ZrPtZn5 (space group P4/mmm), (100) surface | r²SCAN | specific surface energy 1.50 J m-2